Within r2SCAN+rVV10, Li6AgPdGa4Al6 in P-62m is found to have a N(E) within ~0.4 eV of E_F of 0.269 states/eV per atom and an energy relative to the composition-weighted average of Li3PdGa2Al3 and Li3AgGa2Al3 in their P-62m forms of 0.545 meV per atom. Pd4SiP in Fddd was studied in GGA-PBEsol, where its N(E) within ~0.4 eV of E_F equals 0.554 states/eV per atom. Within TASK, EuAg2Si2 in Fmmm is found to have a N(E) within ~0.4 eV of E_F of 1.427 states/eV per atom, a spin polarization near the Fermi level of 83.63 % and a largest atomic spin magnetic moment of 6.437 μ_B. In(Nb) in D022 NbAl3 (with 20% indium) was studied in r²SCAN, where its N(E) within ~0.4 eV of E_F equals 0.394 states/eV per atom.